## O vacancy with 2 H atoms added near the interface between Al2O3 and GaN(0001), amorphous Al2O3 on GaN(0001) (Ga face), interface no. 1, 4.8 Å from the interface into the Al2O3
HSE06 results
remark: one site in one model; the passivant doesn't stay bonded at the defect; a nearby site is lower; a lower state of another sort isn't counted; this method missed its lab check
energy of the +4/+2 transition level relative to the valence-band edge of GaN: 0.71 eV

## complex of one nitrogen vacancy and 2 hydrogen atoms near the interface of SiO2 on the polar surfaces of GaN, 1.3 Å deep in GaN, interface 1, Ga-face (0001) GaN/SiO2
HISS results
remark: one site in one model; a metastable level in HSE06; the passivant doesn't stay bonded at the defect; the defect moves or rebonds away from this site; includes a wider rearrangement of the stack; its depth differs with its charge; the same calculation in HSE06 missed its lab check
energy of the +5/+4 transition level relative to the valence-band edge of GaN: 1.76 eV
energy of the +4/+3 transition level relative to the valence-band edge of GaN: 1.64 eV
energy of the +3/+2 transition level relative to the valence-band edge of GaN: 2.12 eV
energy of the +2/+1 transition level relative to the valence-band edge of GaN: 1.31 eV

## Ga dangling bond with three N back-bonds plus an added S atom near the interface between Si3N4 and the polar faces of GaN, 0.6 Å deep in GaN, interface 1, Ga-face (0001) GaN/Si3N4
TASK results
remark: one site in one model; a metastable level in HSE06; a lower structure may be missing; the passivant also bonds to other atoms; its rebonding leaves an atom further out short of a bond; the same calculation in HSE06 missed its lab check
energy of the +1/0 transition level relative to the valence-band edge of GaN: 1.36 eV